[r²SCAN ΔSCF on r²SCAN+rVV10 geometries] CoSi2(111) (bare, Si-Co-Si termination), N atom (in C4H12NSi; bonded to 2 C and Si, and to Si of the surface) of reacted SiH3(NEt2) (split into C4H12NSi (on Co and Si) and H (on Co and Si)), coverage 0.91 per nm² (remark: not checked against measurements; other products may be lower): core-level N 1s binding-energy shift (relative to N bonded to 2 C and Si in gaseous SiH3(NEt2), after adding the adsorbate-free surface's work function) = 0.40 eV, initial-state part of the N 1s shift (relative to N bonded to 2 C and Si in gaseous SiH3(NEt2), after adding the adsorbate-free surface's work function) = 3.08 eV, final-state (screening) part of the N 1s shift (relative to N bonded to 2 C and Si in gaseous SiH3(NEt2), after adding the adsorbate-free surface's work function) = -2.68 eV
[RPBE] lone Ru adatom on the Cr-alloyed Co(0001) surface, with Cr in 25% of top-layer sites (remark: functionals disagree on its spin; the added element's arrangement is assumed): nearest-neighbour distance to Cr at the preferred adsorption site = 2.13 Å, vertical adatom height in the most favourable adsorption site, referenced to the clean surface's outermost atom = 1.59 Å, Bader charge at the most stable site = -0.26 e, unsigned Hirshfeld spin moment of the adatom in its ground-state adsorption site = 0.93 μB
[optB88-vdW//rev-vdW-DF2] 1,5-cyclooctadiene adsorbed as an adlayer on Pt(111), 1.69 nm² cell, cod: 1,5-cyclooctadiene (remark: not checked against measurements; a forced packing, past saturation): coverage-averaged adsorption energy at 3.5/nm², per adsorbate, negative when stable = -1.58 eV, coverage-averaged adsorption energy at 4.1/nm², per adsorbate, negative when stable = -0.89 eV
[harmonic transition-state theory on r²SCAN+rVV10//rev-vdW-DF2] reaction Ru(PhEt)* + O* → Ru(cyclo[C(CH2CH2)CHCHCHCHCH])* + OH* on Ru(10-15), PhEt: ethylbenzene (remark: the same calculation in rev-vdW-DF2 missed its lab check on barriers): 200 °C forward rate constant per site at unit coverages, log10(k/s⁻¹) = -7.0, 300 °C forward rate constant per site at unit coverages, log10(k/s⁻¹) = -3.6, 400 °C forward rate constant per site at unit coverages, log10(k/s⁻¹) = -1.2, log10 of the reverse rate coefficient in s⁻¹ per surface site at 300 °C, for unit coverages of the reacting species = -2.9
[ωB97M-V//ωB97X-D3(BJ)] gaseous CF2=CH, name: 2,2-difluorovinyl radical (remark: a ground state's spin is unsure): energy change of the cation on relaxation from the neutral geometry = -0.45 eV
[r2SCAN meta-GGA] Ta2C [P-3m1], Mo solute, rich limits set by the pure elements or spontaneous vacancies, ignoring other compounds (remark: this method missed its lab check): Ta-rich equilibrium activation enthalpy of diffusion via V_Ta, with its most stable site as the zero of energy = 8.53 eV, equilibrium activation energy Q for diffusion via Ta vacancies in the C-rich limit, measured from its lowest-energy site = 7.43 eV
[r²SCAN+rVV10] amorphous Si3N4 with 4.3 NH2 and 4.3 NH per nm², reaction N-H* + Ru(EtCp)2 → N-Ru(EtCp)* + EtCpH (Ru(EtCp)2 = bis(ethylcyclopentadienyl)ruthenium) at a full inhibitor layer of butanoic acid (bound by nPrCOOH + NH2* → C4H7O2* + NH3; 4.3 per nm²), less one molecule per cell,, 1.16 nm² cell (remark: not checked against measurements; its edge-sharing tetrahedra may be unusually reactive; one patch of a glass that a learned potential made; the slab has a lower form): energy of the adsorbed products relative to the separated reactants = 2.03 eV
[PBEsol at r²SCAN's lattice] α-quartz SiO2 [P3221], C on O's site, charge 0, C1 symmetry: average C–Si bond length over 2 bonds to the defect C = 1.796 Å
[r2SCAN meta-GGA] amorphous ternary oxide containing gallium and zinc in a mole ratio of 1 to 1, O atom (bonded to 2 Ga and 1 Zn; 2.89 Å from the defect) at interstitial H (charge -1; as a hydroxyl; nearest metals Ga at 2.2 Å, Ga at 2.4 Å, Zn at 2.4 Å, Zn at 2.6 Å and Zn at 2.7 Å) (remark: not checked against measurements; a learned potential made the glass; metals trap two of the electrons, and in HSE06 such forms are almost never as stable as charge +1; includes a lasting rearrangement of the glass; without the cell's charged background, about 0.2 eV higher per unit of positive charge; with the core hole its sign may differ): initial-state oxygen 1s core-electron binding energy minus its mean value in the film without defects = 0.20 eV, initial-state O 1s core-level binding energy shift relative to the same atom in the defect-free structure = 0.17 eV
[HSE06 on r²SCAN geometries] low-density amorphous InGaZnO4 (5.53 g/cm³), O atom (bonded to 2 In, 1 Ga and 1 Zn at 1.90 to 2.40 Å), defect-free, quenched sample 1 (remark: such values missed their lab check; a learned potential made the glass): C_Q(¹⁷O) = 3.04 MHz
[LAK on r²SCAN geometries] SiGe:In (F-43m, [In] = 1.5×10²¹ cm⁻³, 6.25% of the Ge sublattice), ordered alloy, periodic array of neutral dopants, at the undoped r2SCAN lattice, no spin-orbit coupling (remark: the same calculation in HSE06 missed its lab check): calculated bandgap shift upon doping, measured between the host-like band edges = -0.161 eV
[a collision-limit estimate on ωB97M-V//PBE0-D3(BJ)] the gas-phase reaction AlMe3(NH2Me) → AlMe3 + MeNH2 (remark: not checked against measurements): log10 of an upper bound on the high-pressure rate constant in s⁻¹ at 200 °C = 6.3, log10 of an upper bound on the high-pressure rate constant in s⁻¹ at 300 °C = 8.3, log10 of an upper bound on the high-pressure rate constant in s⁻¹ at 400 °C = 9.7
[DFT (PBEsol)] body-centered cubic Nb, Mn substitutional: solute local moment = 0.0 μB, defect-induced change in total magnetic moment = 0.0 μB
[ωB97M-V//ωB97X-D3(BJ)] gas-phase dissociation AlMe2(SiH3)⁺ → AlMe2⁺ + SiH3 (remark: not checked against measurements): reaction energy for dissociation at 0 K = 0.73 eV
[DD-RSH-CAM] HfZrO4 [P-1], Na substitutional on Hf, an ordered alloy: (+1/0) level relative to the valence band maximum = 1.49 eV, (+1/0) level's depth below the conduction band minimum = 5.02 eV, (0/-1) level relative to the valence band maximum = 2.25 eV, (0/-1) level's depth below the conduction band minimum = 4.26 eV, (-1/-3) level relative to the valence band maximum = 2.35 eV, (-1/-3) level's depth below the conduction band minimum = 4.16 eV
[r2SCAN meta-GGA] an extra Sc atom in amorphous SiO2, charge 0, mean over cells' lowest sites (remark: this method missed its lab check; a learned potential made the glass): shortest Sc–X distance (X = any atom) = 1.91 Å
[r²SCAN+rVV10] rutile-type TiO2 with 2 substitutional Y on the Ti sublattice and 2 interstitial H per 8-formula-unit cell, lowest arrangement found, stress-free, space group Ima2, the ideal rutile cell's axes a ≤ b (remark: this method missed its lab check; undoped rutile TiO2 comes out much too soft): soft phonon frequency for polarization along a = 222 cm⁻¹, b-axis soft-mode frequency = 222 cm⁻¹, soft-mode frequency (E ∥ c) = 135 cm⁻¹, a-axis soft-mode contribution normalized to the a-axis ionic dielectric constant = 0.55, soft-mode fraction of the ionic dielectric constant along b = 0.55, fraction of the c-axis ionic permittivity due to the soft mode = 0.30
[optB88-vdW//rev-vdW-DF2] Al(N(CH3)2)2(Me-amd) adsorbed on Al-terminated θ-CuAl2(001), Me-amd: N,N'-dimethylacetamidinate (remark: the same calculation in rev-vdW-DF2 missed its lab check on binding energies): harmonic ΔG_ads at 200 °C, 10 Pa = -0.72 eV, harmonic ΔG_ads at 300 °C, 10 Pa = -0.31 eV, harmonic ΔG_ads at 400 °C, 10 Pa = 0.10 eV
[a collision-limit estimate on r²SCAN-D4//PBE0-D3(BJ)] gas-phase reaction MgI2 → MgI + I (remark: not checked against measurements): log10 of an upper bound on the high-pressure rate constant in s⁻¹ at 200 °C = -18.7, log10 of an upper bound on the high-pressure rate constant in s⁻¹ at 300 °C = -12.6, log10 of an upper bound on the high-pressure rate constant in s⁻¹ at 400 °C = -8.3
[DD-RSH-CAM] cassiterite (SnO2), Al substitutional on Sn (remark: the host's gap may be too wide; this method missed its lab check): (0/-1) level relative to the valence band maximum = 2.02 eV, (0/-1) level's depth below the conduction band minimum = 2.12 eV
[PBE0-D3(BJ)//ωB97X-D3(BJ)] gas-phase dissociative ionization e⁻ + SnMe3(OCH2CF3) → SnMe2(OCH2CF3)⁺ + CH3 + 2 e⁻ (remark: not checked against measurements): thermochemical threshold at 0 K = 9.42 eV
[r2SCAN meta-GGA] amorphous In-Ga-Zn oxide (In:Ga:Zn = 1:1:2), Zn atom (bonded to 4 O; 2.52 Å from the defect) at interstitial H (charge +1; as a hydroxyl; nearest metals Zn at 2.2 Å, Zn at 2.5 Å, Zn at 2.5 Å, In at 2.7 Å and Zn at 3.1 Å) (remark: such values missed their lab check; a learned potential made the glass): nuclear quadrupole coupling constant C_Q of ⁶⁷Zn = -10.1 MHz, η (EFG) = 0.82
[RPBE//rev-vdW-DF2] the reaction SiH2Br2* → SiH2Br* + Br* on Si-terminated Mo3Si(110) (remark: not checked against measurements): surface reaction energy ΔE, each adsorbate in its own cell = -0.04 eV
[HSE06 on r²SCAN+rVV10 geometries] polar orthorhombic (Pca21) HfO2 with uncompensated vacancies on 3.12% of the O sites, (111) film at +2% biaxial strain, Hf32O62 cell (remark: not checked against measurements): calculated Eg (counting any defect levels) = 2.07 eV
[HSE06-D3(BJ)//r²SCAN+rVV10] Ge(111) terminated with one Cl per outermost Ge atom, etch step (*Ge)3GeCl + Cl2(g) → (*Ge)2GeCl2 + *GeCl (Cl2 breaking the Ge-Ge back bond), 1.25 nm² cell (remark: not checked against measurements; a ligand bridges two atoms, which the equation doesn't show; other bonds change too): energy of reaction, separated reactants to product = 1.06 eV
[RPBE//rev-vdW-DF2] the reaction AlBr2Cl* → AlBrCl* + Br* on Al-terminated γ-TiAl(110): barrier height from the adsorbed reactant to the transition state = 0.12 eV, transition-state level on the energy profile, with the gas-phase reactant as zero = -1.12 eV
[PBEsol + Boltzmann transport with a constant mean free path] cubic TiC, r2SCAN structure (remark: the same calculation in r2SCAN missed its lab check; the mean Hall coefficient's sign depends on the scattering that is assumed): ordinary Hall coefficient for ωcτ ≪ 1 at 295 K (RH < 0 for electrons) = -4.77 ×10⁻¹⁰ m³/C
[rev-vdW-DF2//r²SCAN+rVV10] pristine W(110), reaction SiMe3(OMe) → SiMe3* + OMe* (SiMe3(OMe) = methoxytrimethylsilane), 1.13 nm² cell (remark: not checked against measurements): ΔEr for forming the adsorbed products from the non-interacting reactants, with the surface annealed = -1.83 eV
[r2SCAN meta-GGA] a-InGaZnO (In:Ga:Zn = 2:3:1), O atom (bonded to 2 In, 1 Ga and 1 Zn; 3.82 Å from the defect) at an O vacancy holding one H (charge +1; as H on metal; the missing O was bonded to 2 In, 1 Ga and 1 Zn; nearest metals Ga at 1.8 Å, In at 2.1 Å, Zn at 2.5 Å, In at 2.5 Å and In at 3.6 Å) (remark: not checked against measurements; a learned potential made the glass; without the cell's charged background, about 0.2 eV higher per unit of positive charge; with the core hole its sign may differ): initial-state oxygen 1s core-electron binding energy minus its mean value in the film without defects = 0.36 eV, initial-state O 1s core-level binding energy shift relative to the same atom in the defect-free structure = 0.02 eV
[RPBE] ZrSi [Cmcm], off-center Cl on the Si site (remark: not checked against measurements): E_f − E_f,min for Cl sites, Zr-rich limit bounded by zero native defect formation energy = 0.00 eV, E_f − E_f,min for Cl sites, Si-rich limit bounded by zero native defect formation energy = 1.16 eV, formation energy relative to the most stable Cl site, at the midpoint of the chemical potential range = 0.00 eV
[ωB97M(2)//PBE0-D3(BJ)] gas-phase reaction P(OiPr)3 → P(OH)(OiPr)2 + propene (remark: not checked against measurements): ΔH_298K for the reaction = 70.5 kJ/mol
[r2SCAN meta-GGA] a-InGaZnO (In:Ga:Zn = 3:1:2), O atom (bonded to 3 In and 1 Zn; 2.53 Å from the defect) at interstitial H (charge -1; as a hydroxyl; nearest metals In at 2.6 Å, In at 2.7 Å, In at 3.0 Å, In at 3.0 Å and In at 3.1 Å) (remark: not checked against measurements; a learned potential made the glass; the structure isn't a minimum in HSE06; it may ionize in a larger cell; metals trap two of the electrons, and in HSE06 such forms are almost never as stable as charge +1; includes a lasting rearrangement of the glass; without the cell's charged background, about 0.2 eV higher per unit of positive charge; with the core hole its sign may differ): initial-state oxygen 1s core-electron binding energy minus its mean value in the film without defects = -0.05 eV, initial-state O 1s core-level binding energy shift relative to the same atom in the defect-free structure = -0.69 eV